Q: What does DFT (r2SCAN) give for YCr2S4 (yttrium chromium sulfide) (space group Imma)?
A: The electron effective mass for density of states calculations is 1.2 m_e, the Nc at room temperature is 3.4e+19 cm⁻³, the energy separation to the next conduction band of the same spin is 0.00 eV, the hole effective mass is 0.77 m_e, the DOS effective mass m*_DOS (holes) is 2.5 m_e and the effective density of states at the valence band edge at room temperature is 9.8e+19 cm⁻³.

Q: What does r2SCAN+rVV10 give for NaHfVSe4 (sodium hafnium vanadium selenide) (space group Cm)?
A: The cell volume per atom is 24 Å³/atom.

Q: What does hybrid DFT (HSE06) give for CsGdS4 (cesium gadolinium sulfide) (space group P4/nbm)?
A: The theoretical band gap is 2.1 eV.

Q: What does DFT (r2SCAN) give for intermetallic CaRuIr2Ga4 (space group R-3m)?
A: The real part of the dielectric function at 633 nm is 3.8 and the ε″(633 nm) is 20.